DFT results

[transition-state theory on rev-vdW-DF2//r²SCAN+rVV10] amorphous HfO2 with 6.7 OH per nm², H2O adsorbed on a full inhibitor layer of butanoic acid (bound by nPrCOOH + OH* → C4H7O2* + H2O; 5.0 per nm²), 1.19 nm² cell, gas at 10 Pa (remark: r2SCAN+rVV10 missed its lab check on layers' densities and losses; one patch of a glass that a learned potential made): log10 of the equilibrium site occupancy (fraction of sites) by the intact molecule at 250 °C, neglecting reactions = -6.0
[transition-state theory on r²SCAN+rVV10] clean TiN(100) surface, reaction [C7H8N]* + MoO2Cl2 → Cl* + [C7H8N]MoO2Cl at a full inhibitor layer of p-toluidine (bound by toluidine → C7H8N* + ½ H2; 5.6 per nm²), 1.78 nm² cell, gas at 10 Pa (remark: not checked against measurements; from a constrained structure, not a true saddle; other bonds change too; the top may be a constrained point on the way into the layer; with estimated vibrations): log₁₀ of the Arrhenius prefactor for the surface reaction starting from the adsorbed state, in s⁻¹, at 400 °C = 10.5, lg(k/s⁻¹) for the reaction starting from the adsorbed state, 400 °C = -27.5